Calculated properties

formula, space group, method, work function Φ [eV]
NbO2 (001) surface, "I4_1/amd, No. 141", r2SCAN, 3.32
Sc6GeTe5 (10-1) surface, "C2/m, No. 12", r2SCAN, 3.44
Ti6Ru6OsAl (20-1) surface, "C2/m, No. 12", r2SCAN, 3.90
TiZnGa2 (111) surface, "P4_2/mmc, No. 131", r2SCAN, 4.26